vdW-DF2 predicts that F2 adsorbed on Mo(110), with half a layer of O in threefold hollows (2×1) (coverage 0.89 per nm², reacted: split into 2 × F (on Mo), 1 F-F bond opened) has a shortest interfacial F-Mo bond, adsorbate F to substrate Mo of 2.16 Å. B2GP-PLYP-D3(BJ)//ωB97X-D3(BJ) gives the gas-phase dissociative ionization e⁻ + GaMe3(NHMe2) → GaMe3 + HNMe2⁺ + 2 e⁻ (remark: not checked against measurements) a 0 K thermochemical threshold energy of 9.09 eV. PBEsol + non-self-consistent spin-orbit coupling gives an unsupported (111) film with a thickness of 0.9 nm, made of Pt in Fm3̄m (4 atomic layers, 300 K, current along [1-21]) (remark: not checked against measurements) a Sharvin conductance per unit width of 19.2 G₀/nm, an area-specific ballistic conductance G_bal/A of 1.65 ×10¹⁵ S/m², a Sharvin conductance per unit area relative to the bulk value of 0.928 and a relative conductivity σ/σ_bulk (constant-τ approximation, same τ for both) of 0.837. ωB97X-D3(BJ) predicts that the reactant complex of the gas-phase reaction HfCp2Cl2 + Si(OH)(CH3)(OSiH3)2 → Hf(OSi(CH3)(OSiH3)2)Cp2Cl + HCl (singlet; second reactant: a molecular model of a silanol beside a methyl; surface modeled: a low-k organosilicate) has an entropy difference ΔS vs. free reactants (298 K, 1 bar) of -206.5 J/(mol K) and a Hirshfeld charge of the first reactant fragment of 0.10 e. r2SCAN+rVV10 gives an unsupported (010) nanosheet comprising 6 cationic layers of m-HfO₂ (P21/c) (with 3 H2O taken up on each face per 26 Å² cell) (remark: not checked against measurements) a mean bond length of surface oxygen with 3 cation neighbours of 2.09 Å, an average q_Bader of surface O bound to 3 cations of -1.31 e, a ⟨M–OH⟩ bond length for surface OH on 1 metal center of 2.05 Å, a net Bader charge averaged over surface OH units each bonded to 1 metal ion of -0.68 e, an average M–OH bond length for surface OH coordinated to 2 cations of 2.13 Å and a mean Bader charge of surface μ_2-OH of -0.67 e. detailed balance with unit sticking on rev-vdW-DF2 predicts that C2H4 adsorbed on Si-terminated PtSi(011) (axes b < a < c) (remark: this method missed its lab check on binding energies) has a log10(k_des/s⁻¹) at 200 °C of -1.3, a log10(k_des/s⁻¹) at 300 °C of 1.9 and a log10(k_des/s⁻¹) at 400 °C of 4.1. HSE06 on r2SCAN+rVV10 geometries predicts that polar orthorhombic (Pca21) Hf0.5Zr0.5O2 with Gd on 6.25% of the cation sites and compensating vacancies on 1.56% of the O sites ((111) film at +2% biaxial strain, one quasi-random Hf15Zr15Gd2O63 cell, lowest unconstrained path found for polarization reversal in 32 formula units) (remark: not checked against measurements) has a ferroelectric switching barrier of 18.0 meV per formula unit. harmonic transition-state theory on r2SCAN+rVV10//rev-vdW-DF2 gives Ru(CH₂CHCH₂)₂(a) → Ru(CH₂CHCH₂)(CH₂CCH₂)(a) + H(a) on the Ru(0001) facet (remark: the same calculation in rev-vdW-DF2 missed its lab check on barriers; the barrier may be far too high, as the path may not begin at the reactant's lowest pose) a log₁₀ of the forward rate constant k_f (s⁻¹) at 200 °C of 7.1, a log₁₀ of the forward rate constant k_f (s⁻¹) at 300 °C of 8.3, a log₁₀ of the forward rate constant k_f (s⁻¹) at 400 °C of 9.0 and a 300 °C reverse rate constant per site at unit coverages, log10(k/s⁻¹) of 3.4. B2GP-PLYP-D3(BJ)//ωB97X-D3(BJ) predicts that formation of the CO⁺ fragment ion via e⁻ + Ru(CO) → Ru + CO⁺ + 2e⁻ in the gas phase (remark: not checked against measurements; an atom's spin-orbit lowering may be too small) has a 0 K thermochemical threshold energy of 16.20 eV. rev-vdW-DF2//r2SCAN+rVV10 gives 3-hexyne adsorbed on α-cristobalite SiO2(101) with 2.4 OSiMe3 and 2.4 OH per nm² (coverage 0.61 per nm², reacted: C7H13 (with CH3 from the surface, on Si)) (remark: not checked against measurements; one of several forms of this termination; other products may be lower) an energy change on reactive adsorption of the gas-phase molecule (negative if exothermic) of -1.51 eV. scalar-relativistic ωB97M-V predicts that the H + Sr system (two neutral atoms in free space) (lowest electronic state found, head-on collision, by centre-of-mass energy) (remark: not checked against measurements) has an internuclear separation at closest approach for E = 1000 eV of 0.1773 Å and an internuclear separation at closest approach for E = 3000 eV of 0.0933 Å. r2SCAN+rVV10//rev-vdW-DF2 predicts that an adlayer of AlF on Al-terminated Al3Ta(110) (1.4 nm² cell) (remark: not checked against measurements; at best metastable in rev-vdW-DF2) has an E_ads per adsorbate at 8.6 nm⁻² (average, negative = bound) of -2.28 eV and an E_ads per adsorbate at 12.9 nm⁻² (average, negative = bound) of -2.22 eV. CCSD(T)//ωB97X-D3(BJ) gives the gas-phase oxidative addition Mo(CO)5 + HI → MoHI(CO)5 (remark: the same calculation in ωB97M-V missed its lab check on activation energies; part of the path wasn't followed, so the barrier may be higher; one step's saddle wasn't found in DFT; its basis overbinds saddles with such heavy atoms, so the barrier is probably too low) a singlet TS enthalpy at 298 K with respect to the isolated reactants (step 2 of 2) of -81.3 kJ/mol. DFT (r2SCAN) predicts that an In atom (bonded to 5 O and 1 H; to 5 O without the defect; 2.03 Å from the defect) at interstitial H (charge -1; as H on metal; nearest metals Ga at 1.7 Å, In at 2.0 Å, In at 2.4 Å, In at 3.2 Å and Ga at 3.4 Å) in low-density a-InGaZnO₄ model with ρ = 4.75 g·cm⁻³ (remark: such values missed their lab check, which had only other elements; a learned potential made the glass; usually not the lowest form at this charge; the sign means little, as η is near 1) has a C_Q(¹¹⁵In) of 147 MHz and an EFG asymmetry parameter η of 1. a collision-limit estimate on r2SCAN-D4//PBE0-D3(BJ) predicts that the gas-phase reaction WO(OiPr)4 → WO(OiPr)3 + OiPr (remark: not checked against measurements) has a log10 of the upper limit to the high-pressure-limit rate constant (s⁻¹) at 200 °C of -20.4, a log10 of the upper limit to the high-pressure-limit rate constant (s⁻¹) at 300 °C of -13.2 and a log10 of the upper limit to the high-pressure-limit rate constant (s⁻¹) at 400 °C of -8.1. HSE06 on r2SCAN geometries predicts that an O vacancy (charge +1; the missing O was bonded to 1 In, 2 Ga and 1 Zn; nearest metals Ga at 1.8 Å, Ga at 1.9 Å, In at 2.2 Å, Zn at 2.2 Å and In at 3.7 Å) in In-Ga-Zn oxide (amorphous, 2:1:1 metal atomic ratio) (remark: not checked against measurements; a learned potential made the glass; this form is never the stable one in HSE06) has a standard deviation σ of the entire In, Ga and H hyperfine pattern in ESR of 82.2 mT, an RMS field spread σ_B of the whole In, Ga and H EPR hyperfine pattern about its center of gravity (largest single-nucleus contribution excluded) of 31.8 mT and a participation ratio P of the spin distribution (~170-atom cell, whole cell = 1) of 0.082. r2SCAN+rVV10 gives the reaction H* + H* → H2(g) (recombinative desorption) at neighbouring atoms of two dimers in one row (Ge-H and Sn-H) on Ge(001)-(2×1), bare except at the reaction site (2.56 nm² cell) (remark: not checked against measurements) a reaction energy with products at infinite separation of 0.65 eV, a ΔE_rxn (adsorbed products, before desorption) of 0.65 eV and a desorption energy of the gas-phase product of 0.00 eV. ωB97M-V/SMD//B3LYP-D4 gives the first intermediate in the aqueous cleavage of the Si-Si bond of SiF-Si across the dimer of a nine-atom cage cut from Si(100) and capped with H (a cluster model of silicon) by HF (3 further explicit waters, etchant at 1 mol/L, associative path; at this point: adduct) a bond order (Wiberg) of the Si–Si linkage to the departing fragment of 0.91, an IAO net charge q(Si) of the central atom of 0.79 e and an intrinsic atomic orbital (IAO) charge of the departing silicon of -0.01 e. B3LYP-D4/C-PCM predicts that the first transition state in the aqueous cleavage of the Si-H bond of Si(SiH3)3-H (a cluster model of silicon) by HF2⁻ (3 further explicit waters, etchant at 1 mol/L, associative path; at this point: Si-F forms and 2 H transfers) has a Si–H distance to the leaving group of 1.487 Å, an abs(ν_imag) of 139 cm⁻¹, an interatomic distance r(Si-F) for the developing bond of 2.110 Å and a ∠(forming bond, bond to LG) of 81 degrees. r2SCAN ΔSCF predicts that a Ga atom (with a share of the trapped electrons; neighbours O at 1.88, 1.89 and 1.90 Å; nearest metal Ga at 2.42 Å; 3.06 Å from the defect) at an O vacancy holding one H (charge -1; as H on metal; the missing O was bonded to 3 Ga; nearest metals Ga at 1.8 Å, Ga at 2.4 Å, Ga at 2.5 Å, Ga at 2.6 Å and Zn at 3.0 Å) in gallium zinc oxide (amorphous, 2 Ga per 1 Zn) (remark: not checked against measurements; a learned potential made the glass; metals trap two of the electrons, and in HSE06 such forms are almost never as stable as charge +1; without the cell's charged background, about 0.2 eV higher per unit of positive charge) has a Ga 2p core-level binding energy shift relative to the Ga average in the defect-free film of -0.46 eV. a collision-limit estimate on ωB97M-V//PBE0-D3(BJ) predicts that the gas-phase reaction In(nBu)Cl2 → InCl2 + nBu (remark: not checked against measurements) has a log10 of the upper limit to the high-pressure-limit rate constant (s⁻¹) at 200 °C of -8.4, a log10 of the upper limit to the high-pressure-limit rate constant (s⁻¹) at 300 °C of -3.5 and a log10 of the upper limit to the high-pressure-limit rate constant (s⁻¹) at 400 °C of 0.0. DFT-PBEsol gives P42/nmc tetragonal Hf₀.₅Zr₀.₅O₂ containing 37.5% titanium on the metal sites (stress-free, one quasi-random Ti12Hf10Zr10O64 cell) (remark: the same calculation in r2SCAN+rVV10 missed its lab check; the tetragonal cell is distorted, and is tetragonal only on average) an E − E_mono of 65.6 meV per formula unit. HISS predicts that a-La₂O₃/a-SiO₂ interface with a nearby oxygen vacancy (1.8 Å into the amorphous La2O3 from interface 1, total charge 0, reaction: the O vacancy + H2 → 2 H on its cations) (remark: one path at one site in one model; the products have a lower arrangement; not checked against measurements) has an energy of the reaction-path end point relative to the neutral site and H₂ at infinite separation of -2.33 eV. DLPNO-CCSD(T)/CBS//B3LYP-D4 plus ωB97M-V/SMD solvation gives the wet-etch step in which HF in water breaks the Si-Cl bond of SiCl(OH)₂-Cl (3 further explicit waters, etchant at 1 mol/L, associative path) (remark: this method missed its lab check; the change with temperature is unreliable) a log10 of the Eyring rate constant per bond (s⁻¹) at 80 °C and 1 M etchant of 3.4. ωB97M-V/SMD//B3LYP-D4 with 12 explicit outer waters gives the aqueous equilibrium C10H14N2O8²⁻ ⇌ C10H13N2O8³⁻ + H⁺ (ligand, in any protonation state: ethylenediaminetetraacetate) (remark: the method's mean absolute error on like measurements is 1.1 log units) a −log K_a at 25 °C of 10.1 and a standard Gibbs free energy of reaction at 25 °C of 57.5 kJ/mol. r2SCAN + SOC + Boltzmann transport with a constant mean free path gives C15 Bi₂K (r2SCAN structure) (remark: not checked against measurements; without dispersion, so weakly bound layers or chains may lie too far apart) a transverse orbital magnetoresistance Δρ/ρ at Bλ = 100 T nm (averaged over three axes) of 1.4 %, a transverse orbital magnetoresistance Δρ/ρ at Bλ = 1000 T nm (averaged over three axes) of 50 %, a longitudinal Lorentz-force magnetoresistance Δρ/ρ_0 (three-axis mean, B × mean free path = 100 T nm) of 1.4 % and a longitudinal Lorentz-force magnetoresistance Δρ/ρ_0 (three-axis mean, B × mean free path = 1000 T nm) of 47 %. B2GP-PLYP-D3(BJ)//ωB97X-D3(BJ) predicts that the gas-phase dissociative electron attachment e⁻ + SnMe2(vinyl) → SnMe2 + C2H3⁻ (remark: not checked against measurements) has a 0 K thermochemical threshold energy of 1.40 eV. r2SCAN + harmonic transition-state theory gives O-vacancy defect near the interface of an amorphous SiO₂ film on amorphous InGaZnO₄ (model #2) (2.3 Å into the amorphous InGaZnO4 from interface 1, total charge 0, reaction: the O vacancy + H2 → 2 H on its cations) (remark: one path at one site in one model; only H's modes are counted; no tunnelling; not checked against measurements) a deuterium kinetic isotope effect (k_H/k_D) on the forward rate constant at 125 °C of 3.6, a deuterium kinetic isotope effect (k_H/k_D) on the forward rate constant at 400 °C of 2.6, a hydrogen-to-deuterium isotope effect on the backward reaction rate at 125 °C of 1.8 and a hydrogen-to-deuterium isotope effect on the backward reaction rate at 400 °C of 1.6. B2GP-PLYP-D3(BJ)//ωB97X-D3(BJ) gives gaseous HfCp(NH2) (name: amido(cyclopentadienyl)hafnium) (remark: not checked against measurements) a vertical ionisation energy (VIE) of 6.15 eV and a first adiabatic ionization energy of 5.89 eV. r2SCAN on r2SCAN+rVV10 geometries predicts that a C atom (in CH3; bonded to 3 H, and to Si of the surface) of reacted AlMe2Cl (split into CH3Al (on N), CH3 (on Si) and Cl (on Si)) on bare β-Si3N4(10-10) (coverage 0.76 per nm²) (remark: other products may be lower) has a net Bader charge of the carbon atom in the ground state of -0.81 e, a QTAIM charge of C in the presence of the core hole, including the hole's charge of -1.44 e and a core-hole-induced increase in the adsorbate's Bader electron count (overestimates CT) of 0.22. HSE06 on r2SCAN geometries predicts that a Ga atom (bonded to 6 O; 3.61 Å from the defect) at an O vacancy (charge +2; the missing O was bonded to 1 In and 3 Ga; nearest metals In at 2.0 Å, Ga at 2.2 Å, Ga at 2.4 Å, Ga at 2.8 Å and Ga at 3.3 Å) in indium gallium oxide (amorphous, 1 In per 5 Ga) (remark: such values missed their lab check; a learned potential made the glass; includes a lasting rearrangement of the glass) has a ⁷¹Ga quadrupolar coupling constant C_Q of 15.3 MHz. B3LYP-D4/C-PCM predicts that the third transition state in the aqueous cleavage of the Si-N bond of Si(NH2)2-NH in the ring Si(NH2)2NH(SiH2NH) (a cluster model of silicon nitride) by H3PO4 (3 further explicit waters, etchant at 1 mol/L, associative path; at this point: Si-N breaks) has a Si–N distance to the leaving group of 2.541 Å and an abs(ν_imag) of 124 cm⁻¹.